Calculated properties

rVV10 predicts that Sc2YLaGe2O10 [No. 5] (remark: doubtful: it includes the strain energy of another functional's geometry) has an energy of mixing from LaScGeO5 and YScGeO5 in the C2/c structure of -0.286 meV/atom.